ordered Ge0.25Si0.75O2 in P2/m (lattice parameters set to SnSi3O8 values) was studied in MACE-MPA-0+D3(BJ) (machine-learned potential), where its K_0 equals 191 GPa.
Within LDA, B2NP in P-6m2 is found to have a hole conductivity effective mass (directional harmonic mean) of 0.084 m0.